1. carbon diselenide (Cmce), under 2 GPa pressure: DFT (LDA) enthalpy relative to the P42/mnm phase -43.72 meV/atom
2. carbon ditelluride (Pa-3), under 2 GPa pressure: hybrid DFT (HSE06) (remark: doubtful: it includes the strain energy of another functional's geometry) enthalpy relative to the P42/mnm phase -17.92 meV/atom
3. carbon disulfide (Cmce), under 2 GPa pressure: OFR2 (remark: doubtful: it includes the strain energy of another functional's geometry) enthalpy relative to the P42/mnm phase -23.11 meV/atom
4. In3Rh (Cmcm), under 4 GPa pressure: PET-MAD-S 1.6 (machine-learned potential) enthalpy relative to the P42/mnm phase -24.78 meV/atom